First-principles data

HSE06 gives a mercury-on-zirconium substitution in m-ZrO2 (charge -1, spin 1/2, about C1 symmetry, nucleus: Zr with 7 O at 2.06 to 2.29 Å, 2.11 Å from the atom with the most spin) (remark: this charge is never the stable one; the isotropic part is numerically unsure by about 3 MHz; the isotropic part lacks core polarization) an isotropic component of the ⁹¹Zr hyperfine tensor of 8.92 MHz.
PBEsol on HSE06 geometries gives F on O's site next to Sr on Hf's site in HfZrO4 (Pc) (polar orthorhombic phase, Hf and Zr in alternate (001) planes, charge 0, spin 1/2, on the O site with 2 Hf and 1 Zr at a mean 2.11 Å, about C1 symmetry, nucleus: Zr with 7 O at 2.06 to 2.21 Å, 3.18 Å from the atom with the most spin) (remark: this charge is never the stable one; the defect's images may have set the spin's place; the isotropic part is numerically unsure by about 3 MHz; the isotropic part lacks core polarization) an isotropic component of the ⁹¹Zr hyperfine tensor of 4.99 MHz.